r²SCAN run on silicon at the (110) twist boundary (Σ3) of bcc molybdenum, substitutional solute on the Mo site, 2.37 atoms nm⁻² finished: shortest silicon-molybdenum distance = 2.67 angstrom, net atomic charge of the Si solute from Bader analysis = -0.58 e, segregation-induced normal expansion of the grain boundary, relative to the undecorated boundary = -0.05 angstrom